First-principles data

Compound & Space group & Theory & Modulus of rigidity [GPa] & Young's modulus E [GPa] \\
\hline
Cr1 Cu1 F6 & R-3 & r²SCAN+U & 49 & 114 \\